Ag2TeI6 (P-31m) | PET-OMat-S+D3(BJ) (machine-learned potential) | E_f: -0.44 eV per atom
Au2Cu (P-62m), neutral N_{i}, Au-rich environment, 27 atoms per supercell | HSE06 (remark: doubtful: it includes the strain energy of another functional's geometry) | defect formation energy: 3.74 eV
ilmenite NiTiO3 (R-3), Fe substituting for Ti, 1 in 8 | GAM (remark: not the ground state; doubtful: it includes the strain energy of another functional's geometry) | ΔE_sub: 5.69 eV
ZnO (Pbca), (010) slab, 9.6 Å thick | PBEsol | surface energy: 0.83 J/m2
BeCd2SeTe2 (Imm2) | PET-OMat-S (machine-learned potential) | softest optical mode frequency at q = 0 (negative if unstable): 36.27 cm-1
TiPt5 (Cmmm) | HISS | calculated band-gap energy: 0.00 eV
LaBrI2 (P21/m) | SOGGA | electron effective mass m*: 2.24 mₑ
MgCu2Zn4 (I4/mmm) | HSEsol | density of states N(E) averaged over approximately EF ± 0.4 eV: 0.256 states/eV per atom
Y3ScAl4O12 (Pm) | r2SCAN+D3(BJ)-ATM | mean atomic volume: 9.9 Å³ per atom
Y4Al4O11 (Pm), neutral Al_{i}, 38-atom supercell | r2SCAN | calculated largest eigenvalue gap in the neighborhood of the Fermi level: 1.160 eV | calculated energy separation between the highest filled and lowest empty states: 0.669 eV
Zr5Te6 (P-3m1), Pb_{Zr} (site 4 of 4), 1/15 substitution | PBEsol | ΔE_sub: 2.55 eV
CoPd5HfGe4 (Amm2) | AM05 (remark: doubtful: it includes the strain energy of another functional's geometry) | E_f: -0.54 eV per atom
SrMg5 (P6/mmm), neutral H_{i}, 72-atom supercell | r2SCAN+D3(BJ) | density of states N(E) averaged over approximately EF ± 0.4 eV: 0.526 states/eV per atom
Cs2HfBrI5 (I4mm), neutral I-on-Hf antisite, 36-atom cell | AM05 | calculated largest eigenvalue gap in the neighborhood of the Fermi level: 0.689 eV | calculated energy separation between the highest filled and lowest empty states: 0.108 eV
Pt2Cu, (0001) thin film, thickness of about 13 Å, with substitution of the outermost Pt by Au | HSE06 | density of states N(E) averaged over approximately EF ± 0.2 eV: 0.309 states/eV per atom
Rh4Co (C2/m) | PBEsol | magnetic moment per atom: 0.37 Bohr magnetons per atom
Li3NbO4 (I4/mmm), (100) slab, 4.1 Å thick | PBEsol | calculated band-gap energy: 3.46 eV
Bi6MoO12 (R-3) | PET-MAD-S 1.6 (machine-learned potential) | compression modulus: 66 GPa
YAsS (Pnma), (010) slab, 5.7 Å thick | PET-MAD-S 1.6 (machine-learned potential) | surface energy: 1.45 J/m2
VCrMoMn3 (I4/mmm) | SevenNet-l3i5 (machine-learned potential) | θD from elastic constants: 371.1 K
Mg2SeTe (R-3m), (11-20) slab, 8.0 Å thick | PBEsol | ionization energy: 4.96 eV
YRhAu2 (I4/mmm), (100) surface, 6.0 Å film | r2SCAN+SOC | calculated band-gap energy: 0.00 eV
CuGa2Te4 (P-42m) | HSE06 | calculated band-gap energy: 0.00 eV
Ir6Al2B (Fm-3m), (111) surface, 13.6 Å film | PBEsol | surface energy: 2.50 J/m2